Calculated properties

Compound	Space group	System	Functional	Remark	¹⁰⁷Ag dipolar hyperfine coupling T (A_∥ = a_iso + 2T) [MHz]
wurtzite ZnO	P63mc	Ag on Zn's site next to N on O's site, charge +1, spin 1/2, about Cs symmetry, nucleus: Ag with 1 N at 2.12 Å, 2 O at 2.32 to 2.33 Å and 1 Zn at 2.71 Å, part of the defect, 2.12 Å from the atom with the most spin	PBEsol on HSE06 geometries	transition-metal guests' couplings missed their lab check; this charge is never the stable one; the ground state is unsure; the orbital term is left out, and may be large	5.24